Calculated properties

| Crystal | Symmetry | System | Method | Mean distance to the nearest neighbour [Å] | Shortest distance from Ta to its first shell of neighbours [Å] | Longest distance from Ta to its first shell of neighbours [Å] |
|---|---|---|---|---|---|---|
| ditantalum silicide | P-3m1, trigonal | under biaxial strain of -3% in the (10-10) plane, other dimensions fixed | DFT (r2SCAN) | 2.479 | 2.479 | 2.840 |